Calculated properties

Formula, Space group, Case, Method, Remark, Result
added Rh atom in a-ZrSiO4, -, "net charge +1, Fermi energy at midgap, cell average over ground-state sites", r2SCAN+rVV10 on r2SCAN geometries, not checked against measurements; a learned potential made the glass, formation energy in the Rh-rich limit (bulk Rh reference) 1.71 eV; E_sol (ref. free Rh atom) -4.08 eV
cubic ZrN, Fm-3m, rhodium dopant on a zirconium site, RPBE on r2SCAN geometries, not checked against measurements, "Rh impurity formation energy, referenced to bulk Rh and bulk Zr 4.12 eV"
orthorhombic ZrSi2, Cmcm, tantalum at an interstitial site, RPBE on r2SCAN geometries, not checked against measurements, Ta defect formation energy (reference: elemental bulk Ta) 2.66 eV
trigonal V2N, P-31m, "O bound to the V vacancy, vacancy creation plus O insertion beside 5 V and 2 N, H2O dissociating to supply O and give off H2, removed V at the pure element's chemical potential", r2SCAN meta-GGA, not checked against measurements, E_sol (no ZPE) 1.77 eV; heat of solution with zero-point correction 1.57 eV
Ti2AlN, P63/mmc, "C trapped at a vacancy of N, C next to 6 Ti, including the vacancy's formation, C taken from diamond, removed N referred to the pure element", RPBE on rescaled r2SCAN geometries, not checked against measurements, E_sol (no ZPE) 1.18 eV
an extra Ti atom in amorphous HfSiO4, -, "charge +3, Fermi level at mid-gap, mean over cells' lowest sites", r2SCAN meta-GGA, not checked against measurements; a learned potential made the glass, formation energy in the Ti-rich limit (bulk Ti reference) -1.86 eV; E_sol (ref. free Ti atom) -6.51 eV
hexagonal VN, P-6m2, "lithium dopant on a vanadium site, chemical potentials bounded by the elemental phases or spontaneous vacancy formation, competing compounds not considered", r2SCAN meta-GGA, not checked against measurements, "Li impurity formation energy in the V-rich limit, referenced to bulk Li 2.94 eV; Li impurity formation energy in the N-rich limit, referenced to bulk Li 0.23 eV"
added Co atom in a-Nb2O5, -, "net charge +2, Fermi energy at midgap, cell average over ground-state sites", r2SCAN+rVV10 on r2SCAN geometries, not checked against measurements; a learned potential made the glass, formation energy in the Co-rich limit (bulk Co reference) -1.90 eV; E_sol (ref. free Co atom) -6.80 eV
added Co atom in a-MgAl2O4, -, "defect charge 0, energetically preferred site of each cell, arithmetic mean over cells", HSE06 on r2SCAN geometries, not checked against measurements; a learned potential made the glass, E_sol (ref. free Co atom) -0.66 eV
an extra Rh atom in amorphous Na2Si2O5, -, "charge +1, Fermi level at mid-gap, mean over cells' lowest sites", r2SCAN+rVV10 on r2SCAN geometries, not checked against measurements; a learned potential made the glass, formation energy in the Rh-rich limit (bulk Rh reference) 2.30 eV; E_sol (ref. free Rh atom) -3.49 eV
trigonal Al3Ni2, P-3m1, "magnesium dopant on an aluminum site, most favorable crystallographically distinct site", r2SCAN meta-GGA, not checked against measurements, "Mg impurity formation energy, referenced to bulk Mg and bulk Al 1.16 eV"
cubic WN, Pm-3m, tin dopant on a tungsten site, r2SCAN meta-GGA, not checked against measurements, "Sn impurity formation energy, referenced to bulk Sn and bulk W 4.16 eV"
Nb2N, P-31m, "Ge on Nb's site, rich limits set by the pure elements or spontaneous vacancies, ignoring other compounds", optB86b-vdW on r2SCAN geometries, not checked against measurements, "Ge impurity formation energy in the Nb-rich limit, referenced to bulk Ge 2.90 eV; Ge impurity formation energy in the N-rich limit, referenced to bulk Ge 1.32 eV"
cubic AlMo3, Pm-3n, germanium dopant on an aluminum site, optB86b-vdW on r2SCAN geometries, not checked against measurements, "Ge impurity formation energy, referenced to bulk Ge and bulk Al 0.22 eV"
cubic HfN, Fm-3m, gallium at an interstitial site, RPBE on r2SCAN geometries, not checked against measurements; it pushes an atom of N off its site, Ga defect formation energy (reference: elemental bulk Ga) 8.14 eV
extra titanium atom in CH2-bridged organosilicate glass (SiCOH) with a CH2 bridge fraction of 0.25, -, "net charge +2, Fermi energy at midgap, cell average over ground-state sites", r2SCAN+rVV10 on r2SCAN geometries, not checked against measurements; the glass is a bond-switching model, formation energy in the Ti-rich limit (bulk Ti reference) 2.45 eV; E_sol (ref. free Ti atom) -2.42 eV
added Ga atom in a-La2O3, -, "net charge +3, Fermi energy at midgap, cell average over ground-state sites", r2SCAN+rVV10 on r2SCAN geometries, not checked against measurements; a learned potential made the glass; the glass settled further in some cells, formation energy in the Ga-rich limit (bulk Ga reference) -1.67 eV; E_sol (ref. free Ga atom) -4.70 eV
hexagonal NbN, P-6m2, zirconium dopant on a niobium site, PBEsol on r2SCAN geometries, not checked against measurements, "Zr impurity formation energy, referenced to bulk Zr and bulk Nb -0.32 eV"
extra cobalt atom in compacted amorphous SiO2, -, "net charge -1, Fermi energy at midgap, cell average over ground-state sites", DD-PBE0 on r2SCAN geometries, not checked against measurements; the glass is a bond-switching model, E_sol (ref. free Co atom) 2.09 eV
added Pd atom in a-Ni55W45, -, "relaxed from the largest voids, site-averaged", r2SCAN meta-GGA, not checked against measurements; a learned potential made the glass, formation energy in the Pd-rich limit (bulk Pd reference) 0.08 eV
hexagonal Hf, P6_3/mmc, "boron at an interstitial site, preferred site, B with 6 Hf nearest neighbors, B2H6 as B source and H2 as by-product", PBEsol on rescaled r2SCAN geometries, the same calculation in r2SCAN missed its lab check on heats of solution, E_sol (no ZPE) -0.35 eV; dissolution energy with r2SCAN zero-point correction -0.68 eV
amorphous SnO2, -, "one Ne atom, at one cell's lowest site, centred 2.38 Å from the nearest atom of the undisturbed glass, closest contact Ne to O 2.49 Å", r2SCAN on r2SCAN+rVV10 geometries, not checked against measurements; a learned potential made the glass, incorporation energy relative to the isolated gas species (negative if bound) 0.30 eV
cubic W, Im-3m, iridium substitutional, r2SCAN meta-GGA, not checked against measurements, Ir defect formation energy (reference: elemental bulk Ir) 0.81 eV
tetragonal Mo2N, I4_1/amd, iron dopant on a nitrogen site, RPBE on r2SCAN geometries, "not checked against measurements; the host's order may not be its lowest; the perfect host can distort, which makes this less sure", E_sol(Fe) vs. bulk Fe and N2 3.68 eV
tetragonal Al3Ru2, I4/mmm, "sulfur at an interstitial site, most favorable position, S surrounded by 2 Al and 4 Ru atoms, supplied by H2S decomposition with H2 evolution", RPBE on rescaled r2SCAN geometries, not checked against measurements, E_sol (no ZPE) 2.51 eV; dissolution energy with r2SCAN zero-point correction 2.46 eV
cubic Mo3Si, Pm-3n, platinum dopant on a silicon site, optB86b-vdW on r2SCAN geometries, not checked against measurements, "Pt impurity formation energy, referenced to bulk Pt and bulk Si 0.77 eV"
GeSe in the amorphous state, -, "one He atom, guest in the most stable position of one cell, its centre 2.75 Å from the nearest atom of the empty glass, nearest guest–host pair He–Se at 2.82 Å", r2SCAN+rVV10, not checked against measurements; a learned potential made the glass, incorporation energy relative to the isolated gas species (negative if bound) 0.19 eV; ΔZPE of dissolution 0.04 eV
orthorhombic Ni2Si, Pnma, osmium at an interstitial site, r2SCAN meta-GGA, not checked against measurements; it pushes an atom of Ni off its site, Os defect formation energy (reference: elemental bulk Os) 3.75 eV
added Ti atom in a-Si3N4, -, "net charge +3, Fermi energy at midgap, cell average over ground-state sites", r2SCAN+rVV10 on r2SCAN geometries, not checked against measurements; a learned potential made the glass; the guest binds to a flaw of the glass in some cells, formation energy in the Ti-rich limit (bulk Ti reference) 0.90 eV; E_sol (ref. free Ti atom) -3.98 eV
cubic Ni3Si, Pm-3m, "cadmium dopant on a silicon site, chemical potentials bounded by the elemental phases or spontaneous vacancy formation, competing compounds not considered", RPBE on r2SCAN geometries, not checked against measurements, "Cd impurity formation energy in the Ni-rich limit, referenced to bulk Cd 0.91 eV; Cd impurity formation energy in the Si-rich limit, referenced to bulk Cd 2.61 eV"
an extra Ni atom in amorphous La2Hf2O7, -, "charge -1, Fermi level at mid-gap, mean over cells' lowest sites", PBEsol on r2SCAN geometries, not checked against measurements; a learned potential made the glass, formation energy in the Ni-rich limit (bulk Ni reference) 3.07 eV; E_sol (ref. free Ni atom) -2.39 eV
hexagonal MoC, P-6m2, nickel dopant on a molybdenum site, r2SCAN meta-GGA, not checked against measurements, "Ni impurity formation energy, referenced to bulk Ni and bulk Mo 3.18 eV"